Computed values

Q: What does r²SCAN+rVV10 give for a full inhibitor layer of methanethiol (bound by MeSH → CH3S* + ½ H2) on clean TiN (100) facet (1.78 nm² supercell, coverage of 6.2 molecules/nm²) (remark: its electronic state is in doubt)?
A: The mean S–Ti bond distance between adsorbate and surface is 2.56 angstrom, the average total Bader charge of the largest chemisorbed fragment of a molecule is -0.50 e and the Δμ per cell vs. the uninhibited surface (positive for positive end outward) is -0.81 e Å.